{"formula": "Li2ZnGeO4", "sg": "Pmn21", "xc": "DFT-PBEsol", "atomic volume [Å^3/atom]": 11}